Simulation summary

Mg4Pd7Ga6 [Im-3m] / DFT (r2SCAN) / net spin moment: 0.0 μB per atom
FeTeSe [P213] / r2SCAN+rVV10 / net spin moment: 0.0 μB per atom
Rb4SeBr2 [I41/amd] / r2SCAN+rVV10 / net spin moment: 0.0 μB per atom
Sr₃LaCr₂Mo₂O₁₂ [Pm, #6] / DFT (r2SCAN) / net spin moment: 0.1 μB per atom